Calculated properties

CrCu8 (I4/mmm), (001) surface, film thickness 3.6 Å by PBEsol → magnetization M 0.49 μB per atom
CoPd, slab model of the (10-10) surface, ~9 Å slab cut parallel to the {211} planes of the cubic parent structure by HSE06 → magnetization M 1.15 μB per atom
AgP2VS6 (P2/c) by rVV10 (remark: not the ground state) → magnetization M 0.20 μB per atom
MnPt2Cu6 (C2/m), (100) surface, film thickness 21.0 Å by LDA (remark: not the ground state) → magnetization M 0.43 μB per atom
MnRh3Pt (P2_1/m) by BEEF-vdW (remark: not the ground state) → magnetization M 0.52 μB per atom
Sc6RuCo (I4/mmm), (100) surface, film thickness 8.9 Å by r2SCAN → magnetization M 0.24 μB per atom
MnPdP (P4/nmm), (100) surface, film thickness 3.6 Å by PBEsol → magnetization M 1.17 μB per atom
VCdI4 (C2/m), sheet, 1 layer by LDA → magnetization M 0.50 μB per atom
Cr2Rh3Pt4 (C2/m), (001) surface, 7.6 Å film by r2SCAN (remark: not the ground state; doubtful) → magnetization M 0.29 μB per atom
NdCuGa3 (I4mm) by PBEsol → magnetization M 0.68 μB per atom
MnNi3Ga (C2/c) by r2SCAN → magnetization M 0.93 μB per atom
Mn2Ga2Se5 (P-3m1) by MS0 (remark: not the ground state) → magnetization M 1.11 μB per atom